crystal & space group & functional & volume [A^3/atom] \\
\hline
Al1 In4 P5 & R3m, rhombohedral & PBE & 25.2 \\